Calculated properties

DFT-LDA predicts that a neutral Co-on-Ir antisite in IrCo3Al4 (P4/mmm) (32-atom cell) has a net spin magnetic moment per cell of 0.003 Bohr magnetons and a maximum site-projected spin moment of 0.000 Bohr magnetons.

DFT (PBEsol) predicts that a substitutional hafnium impurity at the vanadium site in VSe (Cmcm, orthorhombic) (1 out of 16) (remark: doubtful: the moment doesn't fit the electron count, so bands are partly filled on this k-mesh) has a net spin magnetic moment per cell of 1.163 Bohr magnetons and a maximum site-projected spin moment of 2.085 Bohr magnetons.